Simulation summary

Ti3Nb2C4 (C2/m), -3.6% biaxial strain in the (010) plane | WC | DOS within ~0.2 eV of E_F 0.344 states/eV per atom
Fe3Ni (P2/m), +2% uniaxial strain along [100], other dimensions held | LDA (VWN) | DOS within ~0.2 eV of E_F 1.133 states/eV per atom | average electron speed at the Fermi level 2.534 10⁵ m/s | degree of spin polarisation around E_F -31.60 % | maximum atom-resolved spin moment 2.435 μB
W3NP (I4/mcm) | mBEEF | DOS within ~0.2 eV of E_F 0.413 states/eV per atom
In4GeS3 (I4/mmm) | PBEsol+D3(BJ) | DOS within ~0.2 eV of E_F 0.265 states/eV per atom
Mn4Co5 (I4/mmm) | optPBE-vdW | DOS within ~0.2 eV of E_F 0.981 states/eV per atom | degree of spin polarisation around E_F 17.73 % | maximum atom-resolved spin moment 3.006 μB
Zr3N (P6322) | r2SCAN+rVV10 (remark: doubtful: the average over energy may be far from the value at the Fermi level itself, and can even change the other way) | DOS within ~0.2 eV of E_F 0.532 states/eV per atom
Mo4AlSn (I422) | DFT (r2SCAN) | DOS within ~0.2 eV of E_F 0.834 states/eV per atom | polycrystalline shear modulus in the Voigt-Reuss-Hill approximation 38.88 GPa | polycrystalline Young's modulus (Hill) 108.4 GPa | single-crystal elastic constant C11 210.4 GPa | single-crystal elastic constant C12 196.0 GPa | single-crystal elastic constant C13 106.6 GPa
BaRuGa6 (P4/mmm) | DFT (LDA) | DOS within ~0.2 eV of E_F 0.446 states/eV per atom
gamma′-NbCo3, +1.6% uniaxial strain along [001] | DFT (r2SCAN) | DOS within ~0.2 eV of E_F 0.781 states/eV per atom | average electron speed at the Fermi level 2.908 10⁵ m/s | energy relative to the unstrained structure 2.474 meV per atom | stress along the uniaxial loading direction (positive for tension) 4.469 GPa
CaRuN3 (Cmcm) | DFT-PBEsol | DOS within ~0.2 eV of E_F 0.444 states/eV per atom
Zr4C2PSe (P-6m2), on the lattice of Ti4C2PSe | r2SCAN+rVV10 | DOS within ~0.2 eV of E_F 0.320 states/eV per atom
Ca2Fe2Pb2C (C2/m), -4.5% biaxial strain in the (001) plane, other dimensions held | DFT (r2SCAN) | DOS within ~0.2 eV of E_F 0.503 states/eV per atom | energy relative to the unstrained structure 43.84 meV per atom | average in-plane normal stress (+ tensile, − compressive) -8.284 GPa
Pt4Ge (P-1) | DFT-PBEsol | DOS within ~0.2 eV of E_F 0.644 states/eV per atom
Rh3Zn2Sb (P-3m1) | hybrid DFT (HSE06) | DOS within ~0.2 eV of E_F 0.290 states/eV per atom
Rh2NiSe6 (C2/m) | DFT (r2SCAN) | DOS within ~0.2 eV of E_F 0.385 states/eV per atom
TiTe3 (P4/mmm) | DFT (r2SCAN) | DOS within ~0.2 eV of E_F 0.488 states/eV per atom | average electron speed at the Fermi level 7.814 10⁵ m/s | degree of spin polarisation around E_F 47.04 % | maximum atom-resolved spin moment 1.644 μB
alpha-Ti (P63/mmc) | SCAN | DOS within ~0.2 eV of E_F 0.964 states/eV per atom | average electron speed at the Fermi level 2.868 10⁵ m/s
Rh6Pt (C2/m) | hybrid DFT (HSE06) | DOS within ~0.2 eV of E_F 0.894 states/eV per atom | polycrystalline shear modulus in the Voigt-Reuss-Hill approximation 159.3 GPa | polycrystalline Young's modulus (Hill) 404.1 GPa | Poisson's ratio (Hill) 0.268 | aggregate compressional wave velocity V_P 5.984 km s⁻¹ | polycrystalline shear wave velocity 3.367 km s⁻¹
YZrGe (I4/mmm) | hybrid DFT (HSE06) | DOS within ~0.2 eV of E_F 0.820 states/eV per atom
Y2NiCd (P21/m), on the lattice of Y2NiZn | DFT-PBEsol | DOS within ~0.2 eV of E_F 0.796 states/eV per atom
Sc2Pd3Au4 (C2/m) | r2SCAN+SOC | DOS within ~0.2 eV of E_F 0.470 states/eV per atom
Ba3Cu (Cmmm) | DFT (LDA) | DOS within ~0.2 eV of E_F 1.321 states/eV per atom | average electron speed at the Fermi level 2.198 10⁵ m/s
ZnGeSe (P3m1) | hybrid DFT (HSE06) | DOS within ~0.2 eV of E_F 0.258 states/eV per atom | average electron speed at the Fermi level 9.551 10⁵ m/s
NbIr2Co (Ama2) | DFT-PBEsol | DOS within ~0.2 eV of E_F 0.593 states/eV per atom | energy relative to the Cmcm phase 19.99 meV per atom